Calculated properties

Within G0W0@r2SCAN + r2SCAN relaxation energies, the carbon interstitial in rhombohedral yttrium oxyfluoride (remark: a lower state may be missing; the host's gap may be too narrow; not converged with the cell's size; not checked against measurements) is found to have a (2+/+) charge transition level above the VBM of 3.63 eV and a (+/0) charge transition level above the VBM of 4.48 eV. The carbon-gallium pair (C_i–Ga_Si) in c-silicon (total spin moment of 1 μB in the 0 charge state and 0 μB in the -1 charge state, with a metastable structure in the -1 charge state) was studied in HSE06 hybrid DFT, where its acceptor ionization energy (0/−) equals 1.04 eV and its (0/−) charge transition level below the CBM equals 0.10 eV.